Simulation summary

4H-SiC, Ba_Si defect, 1×10²⁰ cm⁻³ defects of charge -2 on quasi-cubic Si sites of the 4H lattice, ignoring scattering by free carriers; r2SCAN + T-matrix and Boltzmann transport (remark: this method missed its lab check on dopants that give free carriers; the defect's scattering is probably a little low); κ_lat perpendicular to c at 300 K 130 W/(m·K); κ_ph(300 K) along c 116 W/(m·K)